Ti in an interstitial position (Ti<sub>i</sub>) in cubic boron arsenide in #216 (defect charge +1, spin magnetic moment 3 μ<sub>B</sub>) was studied in HSE06 hybrid DFT, where its d_Ti–B (4 nearest B) equals 2.15 angstrom, its radial force constant k<sub>r</sub> between Ti and each of its 4 nearest B neighbours equals 7.0 eV/Å², its d_Ti–As (6 nearest As) equals 2.52 angstrom and its radial force constant k<sub>r</sub> between Ti and each of its 6 nearest As neighbours equals 7.9 eV/Å².